{"compound": "bare Ir(111)", "system": "C atom (bonded to 3 H and N; one of 2 alike) of intact adsorbed SiMe3(NMe2), coverage 0.98 per nm²", "method": "r2SCAN+rVV10", "minimum C–H bond length [Å]": 1.09, "longest C-H bond distance [Å]": 1.10, "C-N bond distance [Å]": 1.49, "height above the topmost non-hydrogen atom of the adsorbate-free surface [Å]": 2.9}